{"formula": "trigonal Ga₄B₂As₃Sb₃", "sg": "#156", "xc": "N12", "calculated energy gap [eV]": 0.00}
{"formula": "rhombohedral Ga₄SSe₃Te₂", "sg": "#160", "xc": "HSE06+D3(BJ)", "calculated energy gap [eV]": 0.00}